Formula & Case & Theory & Remark & Result \\
\hline
SiO$_{2}$ (amorphous, Si-CH$_{3}$ coverage 4.1 nm⁻²) & C atom (in a molecule with no bond to the surface; bonded to H, 2 C and Zr; one of 5 alike) of intact adsorbed ZrCp(NMe2)3, coverage 0.69 per nm² & HSE06 ΔSCF on r2SCAN+rVV10 geometries & its lab check passed, but had no case like this; one small patch, and a learned potential made the glass & C 1s core ionization energy (relative to the vacuum level of the surface with no adsorbate, calibrated using one experimental peak) 289.14 eV \\
Ru(0001), with a quarter layer of O in hcp hollows (2×2) & C atom (in C4F5; bonded to F and 2 C, and to Ru of the surface; one of 2 alike) of reacted hexafluorobutadiene (split into F (on Ru) and C4F5 (on O and Ru)), coverage 0.99 per nm² & RPBE ΔSCF on r2SCAN+rVV10 geometries & its lab check passed, but had no case like this; other products may be lower & C 1s core-electron binding energy (CEBE) from E$_{F}$ on a scale anchored to one measured line 285.38 eV \\
hydroxylated (-111) surface of monoclinic HfO$_{2}$ with 2.3 terminal and 2.3 bridging OH groups per nm² & C atom (bonded to 3 H and N; one of 3 alike) of intact adsorbed Hf(NEtMe)4, coverage 0.76 per nm² & HSE06 ΔSCF on r2SCAN+rVV10 geometries & its lab check passed, but had no case like this & C 1s core ionization energy (relative to the vacuum level of the surface with no adsorbate, calibrated using one experimental peak) 290.24 eV \\